DFT results

AM05 gives Ag2Cu3 (R-3m) a calculated band-gap energy of 0.00 eV. DFT-PBEsol gives Ba3SrMg2Si4O14 (Cm) (+2% [010] uniaxial strain) a calculated band-gap energy of 4.42 eV. DFT-HSE06 gives lanthanum arsenate (LaAsO4) (I4_1/amd) a calculated band-gap energy of 6.08 eV. rev-vdW-DF2 gives tolbachite (copper(II) chloride) a calculated band-gap energy of 0.00 eV. r²SCAN+rVV10 predicts that C6H8N2O2 (P2_1/c) (P = 2 GPa) has a calculated band-gap energy of 2.23 eV. B1WC predicts that CaRhO6Br (P312) (+1.2% (0001) biaxial strain) has a calculated band-gap energy of 2.33 eV. DFT-HSE06 gives HfPdAu6 (C2/m) (C2/m ordering, 50% unlike pairs) a calculated band-gap energy of 0.00 eV. RS-DDH gives C4H6I2N2Zn (Cmcm) a calculated band-gap energy of 6.68 eV. DFT-r2SCAN gives YZrTiNi9 (R3m) (-1% (0001) biaxial strain) a calculated band-gap energy of 0.00 eV. DSH predicts that ZrSn2O6 (P-31m) has a calculated band-gap energy of 5.94 eV. HSE03 gives BaNiPb2 (Cmcm) (-0.5% uniaxial strain along [100]) a calculated band-gap energy of 0.00 eV. revPBE0 predicts that Ag4SeF2 (I4/mmm) (fixed Ag4SF2 cell) has a calculated band-gap energy of 2.71 eV. WC gives TaFeAs (P-62m) a calculated band-gap energy of 0.00 eV. r²SCAN0 predicts that Cd2SnSiAs4 (Aem2) has a calculated band-gap energy of 1.24 eV. DFT-PBEsol predicts that TiNbO4 (I-4m2) ([100], [001] shear strain component = +2.25%) has a calculated band-gap energy of 0.00 eV. v2-sregTM gives CdHg7Te8 (C2/m) (P = 2 GPa) a calculated band-gap energy of 0.00 eV. HSEsol gives C6H12O2 (P-1) a calculated band-gap energy of 7.13 eV. TASK predicts that PAt3 (R-3) (-0.75% (0001) biaxial strain) has a calculated band-gap energy of 1.76 eV. DFT-PBEsol gives Ti2MnPt2CoAl2 (C2) (remark: not the ground state) a calculated band-gap energy of 0.00 eV. DFT-HSE06 gives Ta3W3Mo2 (Immm) (-1.2% [001] uniaxial strain) a calculated band-gap energy of 0.00 eV. rev-vdW-DF2 gives Cu3GeTe2 (P6_3/mmc) (fixed Ni3GeTe2 cell) a calculated band-gap energy of 0.00 eV. DFT-HSE06 gives Mg6SnO8 (Fm-3m) (+0.75% biaxial strain in the (001) plane) a calculated band-gap energy of 5.50 eV. DFT-HSE06 gives CdZn5Ga4 (R-3m) a calculated band-gap energy of 0.00 eV. DD-RSH-CAM predicts that carbon dioxide phase III (+0.75% (010) biaxial strain) has a calculated band-gap energy of 12.46 eV. HSE06@PBE predicts that Ga4P3F3 (Cm) has a calculated band-gap energy of 2.89 eV. DD-RSH-CAM predicts that ZnMnF6 (P312) has a calculated band-gap energy of 7.20 eV. PBEsol+SOC predicts that Tl2PuCl6 (P-3m1) has a calculated band-gap energy of 0.24 eV. DFT-HSE06 gives lutetium niobate (LuNbO4) (P2/c) a calculated band-gap energy of 4.97 eV. TM gives RuNi8 (I4/mmm) a calculated band-gap energy of 0.00 eV. BEEF-vdW predicts that WSn2S4Se2 (P3m1) (on the lattice of WV2S4Se2) has a calculated band-gap energy of 0.00 eV. DFT-PBEsol predicts that LaAlSe2 (Cm) (remark: doubtful: the gap is so narrow that the bands may be crossed or inverted) has a calculated band-gap energy of 0.14 eV. AM05 gives RuPt6Ag3 (P3m1) a calculated band-gap energy of 0.00 eV.